Calculated properties

Crystal; Symmetry; System; Theory; Volume per atom [Å3/atom]
trigonal Hf1 O6 Sn1 Ti1; P312, no. 149; external pressure of 1.5 GPa; r2SCAN; 11.4
TiRu2AgAl2; Cmmm; -; r2SCAN+SOC; 14.3
cubic Al1 Mn1 Ni1 Ru1; F-43m, no. 216; -; r2SCAN+rVV10; 12.6
Bi2Se2IBr; Pm; -; r2SCAN+D3(BJ); 34.0